Crystal  Theory  Surface energy γ [J m-2]  Clearing threshold in Δμ [eV]  Phase-boundary distance [eV]  E<sub>segr</sub> [eV]
Ge-doped Si(001) with −2.3% applied strain in Sb ambient (Δμ_Sb = −0.12 eV)  r2SCAN  0.453  -1.01  0.89  -0.0448